Q: What does r2SCAN ΔSCF on r2SCAN+rVV10 geometries give for a C atom (in CH3; bonded to 3 H, and to 3 Mo of the surface) of reacted HfCp2Me2 (split into C11H13Hf (on O) and CH3 (on Mo)) on Mo(110), with half a layer of O in threefold hollows (2×1) (coverage 0.89 per nm²) (remark: not checked against measurements; other products may be lower)?
A: The core-level C 1s binding-energy shift (relative to C bonded to 3 H and Hf in gaseous HfCp2Me2, after adding the adsorbate-free surface's work function) is 0.55 eV, the initial-state part of the C 1s shift (relative to C bonded to 3 H and Hf in gaseous HfCp2Me2, after adding the adsorbate-free surface's work function) is 3.04 eV and the final-state (screening) part of the C 1s shift (relative to C bonded to 3 H and Hf in gaseous HfCp2Me2, after adding the adsorbate-free surface's work function) is -2.49 eV.

Task: estimate the ωB97M-V//ωB97X-D3(BJ) result for gaseous P4 (name: tetraphosphorus).
Answer: weight of P-centered 3p orbitals in the vertical-ionization hole orbital 97 % and RMS radius of the orbital vacated by vertical ionization 1.8 Å

Q: What does r2SCAN+rVV10 give for an inhibitor layer of bis(dimethylamino)dimethylsilane (bound by SiMe2(NMe2)2 + H* → SiC4H12N* + C2H7N) on amorphous SiO2 surface bearing 4.1 OH groups per nm² (supercell area 1.45 nm², surface density 0.7 molecules per nm²) (remark: one patch of a glass that a learned potential made; the slab has a lower form)?
A: The average Si-O distance in the surface bonds is 1.64 Å, the average total Bader charge of the largest chemisorbed fragment of a molecule is 0.96 e and the change in the cell's dipole moment from the uninhibited surface (positive if its positive end points outward) is 0.32 e Å.

Q: What does r2SCAN give for an O atom (bonded to 2 In, 1 Ga and 1 Zn; 2.87 Å from the defect) at interstitial H (charge +1; as a hydroxyl; nearest metals Ga at 2.5 Å, Ga at 2.5 Å, In at 2.7 Å, In at 2.7 Å and In at 3.0 Å) in melt-quenched amorphous InGaZnO4 (quench rate 3 K/ps) (remark: not checked against measurements; a learned potential made the glass; without the cell's charged background, about 0.2 eV higher per unit of positive charge; with the core hole its sign may differ)?
A: The O 1s binding energy shift in the initial-state approximation, relative to the O mean in the pristine film is 0.51 eV and the O 1s BE shift (initial state only, same atom, defective minus pristine) is 0.03 eV.

Q: What does r2SCAN+rVV10 give for polar orthorhombic (Pca21) ZrO2 with Al on 6.25% of the cation sites, Ga on 6.25% of the cation sites and compensating vacancies on 3.12% of the O sites (stress-free, one quasi-random Zr28Al2Ga2O62 cell, uniform polarization reversal with oxygen crossing the cation planes, through Pbcm) (remark: the polar phase is strongly distorted; includes an atom's hop to another site)?
A: The average anion displacement relative to the cations is 0.848 Å and the effective charge of an anion over its travel is -2.00 e.

Q: What does ωB97X-D3(BJ) give for gaseous RuOCl2⁺ (doublet, cation of: dichlorooxoruthenium)?
A: The Ru–O distance is 1.581 Å, the distance from central Ru to ligand Cl is 2.115 Å, the Cl–Ru–Cl angle is 112 degrees and the θ(Cl–Ru–O) is 124 degrees.

Task: estimate the ωB97M-V//ωB97X-D3(BJ) result for gaseous Mo(N(CH3)2)3(SiH3) (remark: a ground state's spin is unsure).
Answer: multiplicity of the electronic ground state 3

Task: estimate the r2SCAN+rVV10 result for polar orthorhombic (Pca21) ZrO2 with Ta on 6.25% of the cation sites and N on 3.12% of the anion sites (stress-free, one quasi-random Zr30Ta2O62N2 cell, single domain, axis 1 the long one and 3 along the polarization as counted from fluorite) (remark: not checked against measurements).
Answer: d33 -2.2 pm/V, d31 -3.4 pm/V, d32 -3.2 pm/V, d15 -3.7 pm/V, d24 8.9 pm/V and substrate-clamped piezoelectric response d33,f along c -4.22 pm/V